[the bands' velocities (r²SCAN, with PBEsol's spin-orbit correction)] trigonal Li₈Sb in P-3m1: plasma frequency (r2SCAN, with any SOC correction) = 3.38 eV
[the bands' velocities (r²SCAN, with PBEsol's spin-orbit correction)] orthorhombic Hf₂ZrB₄ in Immm, spin-orbit: if heavy: plasma frequency (r2SCAN, with any SOC correction) = 4.22 eV